Formula & System & Theory & Remark & Result \\
\hline
reaction Mo((CH3)3CN)2(N(CH3)2)2* → Mo(CH3C(CH2)(CH3)N)((CH3)3CN)(N(CH3)2)2* + H* on Mo(321) & - & harmonic transition-state theory on rev-vdW-DF2 & this method missed its lab check on barriers & log10 of the forward rate constant in s⁻¹ (200 °C) 8.6; log10 of the forward rate constant in s⁻¹ (300 °C) 9.3; log10 of the forward rate constant in s⁻¹ (400 °C) 9.9; log10 of the backward rate constant in s⁻¹ (300 °C, per site at unit coverages) -1.0; log10 of the reaction probability per collision from the gas (300 °C) 0.0 \\
substitutional S on one Si site 4.1 Å below the Si-terminated NbSi$_{2}$(10$\bar{1}$2) surface & - & rev-vdW-DF2 & - & height of S above the clean surface's top atoms -4.17 Å; displacement of S from the lattice site 0.05 Å; distance from S to the nearest Nb 2.49 Å; distance from S to the nearest Si 2.68 Å; Bader charge of S -0.98 e; largest displacement of a host atom 0.14 Å \\
amorphous Ga-Zn oxide (Ga:Zn = 1:1) & Ga atom (bonded to 4 O; 3.05 Å from the defect) at an O vacancy holding two H (charge 0; as two H on metals; the missing O was bonded to 2 Ga and 2 Zn; nearest metals Ga at 1.9 Å, Zn at 2.3 Å, Zn at 2.7 Å, Zn at 3.0 Å and Ga at 3.0 Å) & r²SCAN & such values missed their lab check; a learned potential made the glass & quadrupole coupling C_Q of ⁷¹Ga -25.7 MHz; field-gradient asymmetry η 0.18 \\
gaseous GaH2(OEt) & name: ethoxodihydridogallium & ωB97M-V without VV10//ωB97X-D3(BJ) & not checked against measurements & mean static electronic polarizability 8.93 Å³ \\